Calculated properties

Task: estimate the DFT-r2SCAN result for Al₄Zn₃AuLa₂ (P-4m2, #115).
Answer: electrons per atom (filled shells, Zn 3d) 9.9, band centre from the Fermi level (filled shells, Zn 3d) -7.55 eV, electrons per atom (filled shells, Al 3p) 2.6 and band centre from the Fermi level (filled shells, Al 3p) -2.72 eV

Q: What does DFT-r2SCAN give for Ga₂Au₆Mn (C2/c, #15)?
A: The electrons per atom (filled shells, Ga 4p) is 2.4 and the band centre from the Fermi level (filled shells, Ga 4p) is -4.22 eV.

Q: What does DFT-r2SCAN give for Y2Ni3Ga6 (P-62m)?
A: The electrons per atom (filled shells, Y 4d) is 2.0, the band centre from the Fermi level (filled shells, Y 4d) is -2.50 eV, the electrons per atom (filled shells, Ni 3d) is 8.9, the band centre from the Fermi level (filled shells, Ni 3d) is -1.84 eV, the electrons per atom (filled shells, Ga 4s) is 1.1 and the band centre from the Fermi level (filled shells, Ga 4s) is -6.49 eV.

Task: estimate the DFT-r2SCAN result for Y2Ni3ZnSn4 (P-4m2).
Answer: electrons per atom (filled shells, Y 4d) 2.2, band centre from the Fermi level (filled shells, Y 4d) -2.41 eV, electrons per atom (filled shells, Ni 3d) 9.0, band centre from the Fermi level (filled shells, Ni 3d) -1.88 eV, electrons per atom (filled shells, Zn 3d) 9.9 and band centre from the Fermi level (filled shells, Zn 3d) -7.85 eV

Q: What does DFT-r2SCAN give for Ga₆RhRuBa₂ (Immm, #71)?
A: The electrons per atom (filled shells, Ga 4s) is 1.3, the band centre from the Fermi level (filled shells, Ga 4s) is -6.60 eV, the electrons per atom (filled shells, Ga 4p) is 2.1 and the band centre from the Fermi level (filled shells, Ga 4p) is -3.04 eV.

Q: What does DFT-r2SCAN give for Sn₃Mg₅Sr (Cmcm, #63)?
A: The electrons per atom (filled shells, Sn 5s) is 1.7, the band centre from the Fermi level (filled shells, Sn 5s) is -7.56 eV, the electrons per atom (filled shells, Sn 5p) is 4.5 and the band centre from the Fermi level (filled shells, Sn 5p) is -2.23 eV.

Task: estimate the r2SCAN+rVV10 result for InSrNaBr₆ (P-31c, #163).
Answer: electrons per atom (filled shells, In 5s) 0.9, band centre from the valence band top (filled shells, In 5s) -5.54 eV, electrons per atom (filled shells, In 5p) 1.5, electrons per atom (filled shells, Br 4p) 5.5 and band centre from the valence band top (filled shells, Br 4p) -1.23 eV

Q: What does r2SCAN+rVV10 give for Ag₅PTe₄Br₂ (Amm2, #38)?
A: The electrons per atom (filled shells, Ag 4d) is 9.9, the band centre from the valence band top (filled shells, Ag 4d) is -3.66 eV, the electrons per atom (filled shells, P 3p) is 3.3, the electrons per atom (filled shells, Te 5s) is 1.8, the band centre from the valence band top (filled shells, Te 5s) is -11.14 eV and the electrons per atom (filled shells, Te 5p) is 4.4.

Q: What does DFT-r2SCAN give for PdCs₂F₄ (P4/mmm, #123)?
A: The electrons per atom (filled shells, Cs 5p) is 6.0, the band centre from the valence band top (filled shells, Cs 5p) is -6.78 eV, the electrons per atom (filled shells, Pd 4d) is 8.4, the band centre from the valence band top (filled shells, Pd 4d) is -1.36 eV, the electrons per atom (filled shells, F 2p) is 5.7 and the band centre from the valence band top (filled shells, F 2p) is -3.54 eV.

Task: estimate the DFT-r2SCAN result for Y₂CaSi₂ (P4/mbm, #127).
Answer: electrons per atom (filled shells, Y 4d) 2.2, band centre from the Fermi level (filled shells, Y 4d) -1.76 eV, electrons per atom (filled shells, Si 3p) 3.3 and band centre from the Fermi level (filled shells, Si 3p) -2.38 eV

Task: estimate the DFT-r2SCAN result for CaRh6Sb3As (P-6m2).
Answer: electrons per atom (filled shells, Rh 4d) 8.4, band centre from the Fermi level (filled shells, Rh 4d) -2.72 eV, electrons per atom (filled shells, Sb 5s) 1.5, band centre from the Fermi level (filled shells, Sb 5s) -10.57 eV, electrons per atom (filled shells, Sb 5p) 3.4 and band centre from the Fermi level (filled shells, Sb 5p) -4.36 eV

Q: What does r2SCAN+rVV10 give for CuAs7PS7Br (P21/c)?
A: The electrons per atom (filled shells, S 3p) is 4.4, the electrons per atom (filled shells, Br 4p) is 5.5 and the band centre from the valence band top (filled shells, Br 4p) is -2.16 eV.

Q: What does r2SCAN+U give for CrTi3Sn2(PO4)6 (R3)?
A: The electrons per atom (filled shells, Cr 3d) is 4.0, the band centre from the valence band top (filled shells, Cr 3d) is -4.31 eV, the electrons per atom (filled shells, Ti 3d) is 1.9, the band centre from the valence band top (filled shells, Ti 3d) is -5.83 eV, the electrons per atom (filled shells, Sn 5s) is 1.8 and the band centre from the valence band top (filled shells, Sn 5s) is -5.46 eV.

Task: estimate the r2SCAN+U+rVV10 result for nickel hexachlorostannate (NiSnCl₆) (P-31c, #163).
Answer: electrons per atom (filled shells, Ni 3d) 8.3, band centre from the valence band top (filled shells, Ni 3d) -2.82 eV, electrons per atom (filled shells, Sn 5s) 1.1, band centre from the valence band top (filled shells, Sn 5s) -7.92 eV, electrons per atom (filled shells, Sn 5p) 1.8 and electrons per atom (filled shells, Cl 3p) 5.4

Q: What does DFT-r2SCAN give for Zn₃Mg₆La₂ (P-62m, #189)?
A: The electrons per atom (filled shells, La 5d) is 2.8, the band centre from the Fermi level (filled shells, La 5d) is -1.34 eV, the electrons per atom (filled shells, La 4f) is 0.1, the band centre from the Fermi level (filled shells, La 4f) is -0.94 eV, the electrons per atom (filled shells, Zn 3d) is 10 and the band centre from the Fermi level (filled shells, Zn 3d) is -7.25 eV.

Task: estimate the DFT-r2SCAN result for NbGaPbO₅ (C2/c, #15).
Answer: electrons per atom (filled shells, Ga 4p) 0.8, band centre from the valence band top (filled shells, Ga 4p) -4.13 eV, electrons per atom (filled shells, Nb 4d) 2.5, band centre from the valence band top (filled shells, Nb 4d) -4.31 eV, electrons per atom (filled shells, O 2p) 4.9 and band centre from the valence band top (filled shells, O 2p) -2.88 eV

Q: What does r2SCAN+U give for ordered Ba₀.₂₅Sr₀.₇₅Cu₂B₂O₆ (P222, #16)?
A: The electrons per atom (filled shells, O 2p) is 5.1 and the band centre from the valence band top (filled shells, O 2p) is -3.52 eV.

Task: estimate the DFT-r2SCAN result for NiMnLiGe (F-43m, #216).
Answer: electrons per atom (filled shells, Mn 3d) 5.7, band centre from the Fermi level (filled shells, Mn 3d) -2.93 eV, electrons per atom (filled shells, Ni 3d) 8.9, band centre from the Fermi level (filled shells, Ni 3d) -2.20 eV, electrons per atom (filled shells, Ge 4s) 1.5 and band centre from the Fermi level (filled shells, Ge 4s) -9.43 eV

Q: What does r2SCAN+rVV10 give for Na3Pr2TbTe6 (C2/m)?
A: The electrons per atom (filled shells, Pr 5d) is 1.9, the electrons per atom (filled shells, Tb 5d) is 1.9, the electrons per atom (filled shells, Te 5s) is 1.7, the band centre from the valence band top (filled shells, Te 5s) is -10.11 eV, the electrons per atom (filled shells, Te 5p) is 4.8 and the band centre from the valence band top (filled shells, Te 5p) is -1.67 eV.

Task: estimate the DFT-r2SCAN result for Rh₃La₃Si₂ (Pnma, #62).
Answer: electrons per atom (filled shells, Si 3p) 2.8 and band centre from the Fermi level (filled shells, Si 3p) -3.03 eV

Task: estimate the DFT-r2SCAN result for Ba3InGaSi2 (Imm2).
Answer: electrons per atom (filled shells, Ba 5p) 6.0, band centre from the Fermi level (filled shells, Ba 5p) -13.94 eV, electrons per atom (filled shells, In 5s) 1.2, band centre from the Fermi level (filled shells, In 5s) -5.89 eV, electrons per atom (filled shells, In 5p) 2.5 and band centre from the Fermi level (filled shells, In 5p) -2.57 eV

Task: estimate the DFT-r2SCAN result for Pt₃RhLa₂Sb₄ (P-4m2, #115).
Answer: electrons per atom (filled shells, Pt 5d) 9.1, band centre from the Fermi level (filled shells, Pt 5d) -3.90 eV, electrons per atom (filled shells, Sb 5s) 1.6, band centre from the Fermi level (filled shells, Sb 5s) -10.12 eV, electrons per atom (filled shells, Sb 5p) 3.3 and band centre from the Fermi level (filled shells, Sb 5p) -4.08 eV

Task: estimate the DFT-r2SCAN result for CuSr₂O₂Br (R-3m, #166).
Answer: electrons per atom (filled shells, Cu 3d) 9.5, band centre from the valence band top (filled shells, Cu 3d) -1.21 eV, electrons per atom (filled shells, O 2p) 5.3, band centre from the valence band top (filled shells, O 2p) -2.61 eV, electrons per atom (filled shells, Br 4p) 5.7 and band centre from the valence band top (filled shells, Br 4p) -3.42 eV

Task: estimate the r2SCAN+rVV10 result for NpCl₆ (R-3, #148).
Answer: electrons per atom (filled shells, Np 6d) 2.6, electrons per atom (filled shells, Np 5f) 3.8, band centre from the valence band top (filled shells, Np 5f) -0.93 eV, electrons per atom (filled shells, Cl 3p) 5.1 and band centre from the valence band top (filled shells, Cl 3p) -1.33 eV

Q: What does DFT-r2SCAN give for AlGa₈In₂ (P4/mmm, #123)?
A: The electrons per atom (filled shells, Ga 4p) is 1.9, the band centre from the Fermi level (filled shells, Ga 4p) is -3.85 eV, the electrons per atom (filled shells, Al 3p) is 2.0 and the band centre from the Fermi level (filled shells, Al 3p) is -4.29 eV.

Q: What does DFT-r2SCAN give for In₆La₁₁Si₄ (I4/mmm, #139)?
A: The electrons per atom (filled shells, In 5p) is 2.1, the band centre from the Fermi level (filled shells, In 5p) is -1.48 eV, the electrons per atom (filled shells, Si 3p) is 3.0 and the band centre from the Fermi level (filled shells, Si 3p) is -1.51 eV.

Q: What does DFT-r2SCAN give for PbSe₂O₆ (P2₁/c, #14)?
A: The electrons per atom (filled shells, Pb 6s) is 0.9, the band centre from the valence band top (filled shells, Pb 6s) is -7.41 eV, the electrons per atom (filled shells, Pb 6p) is 0.9, the band centre from the valence band top (filled shells, Pb 6p) is -4.32 eV, the electrons per atom (filled shells, Se 4p) is 2.1 and the band centre from the valence band top (filled shells, Se 4p) is -4.51 eV.

Task: estimate the DFT-r2SCAN result for PtAu2Zn8 (C2/m).
Answer: electrons per atom (filled shells, Pt 5d) 9.4, band centre from the Fermi level (filled shells, Pt 5d) -3.55 eV, electrons per atom (filled shells, Au 5d) 9.8, band centre from the Fermi level (filled shells, Au 5d) -5.23 eV, electrons per atom (filled shells, Zn 3d) 10 and band centre from the Fermi level (filled shells, Zn 3d) -7.67 eV

Task: estimate the DFT-r2SCAN result for BaZrWO6 (P-31c).
Answer: electrons per atom (filled shells, Ba 5p) 5.9, band centre from the valence band top (filled shells, Ba 5p) -10.08 eV, electrons per atom (filled shells, Zr 4d) 1.7, band centre from the valence band top (filled shells, Zr 4d) -3.00 eV, electrons per atom (filled shells, W 5d) 3.0 and band centre from the valence band top (filled shells, W 5d) -4.09 eV

Task: estimate the DFT-r2SCAN result for Ga₃CoDy₈ (P6₃mc, #186).
Answer: electrons per atom (filled shells, Ga 4p) 2.5 and band centre from the valence band top (filled shells, Ga 4p) -1.81 eV

Task: estimate the r2SCAN+rVV10 result for Ba₂SbCl (Pnma, #62).
Answer: electrons per atom (filled shells, Ba 5p) 5.9, band centre from the valence band top (filled shells, Ba 5p) -13.80 eV, electrons per atom (filled shells, Sb 5s) 1.8, band centre from the valence band top (filled shells, Sb 5s) -7.83 eV, electrons per atom (filled shells, Sb 5p) 5.0 and band centre from the valence band top (filled shells, Sb 5p) -1.02 eV

Q: What does r2SCAN+U give for PuLaK₂O₆ (Fm-3m, #225)?
A: The electrons per atom (filled shells, Pu 6d) is 1.7, the band centre from the valence band top (filled shells, Pu 6d) is -2.86 eV, the electrons per atom (filled shells, Pu 5f) is 4.7, the band centre from the valence band top (filled shells, Pu 5f) is -1.68 eV, the electrons per atom (filled shells, O 2p) is 4.6 and the band centre from the valence band top (filled shells, O 2p) is -1.65 eV.